Calculated properties

Calculations on monoclinic MoNiRu in No. 11 with DFT-r2SCAN yield a unit cell dimension a of 4.604 Å, a b lattice parameter of 4.243 Å, a unit-cell edge length c of 4.634 Å, a mass per unit volume of 10.74 g/cm3, a mean NN distance of 2.565 Å and a β angle of the conventional unit cell of 119.1 °.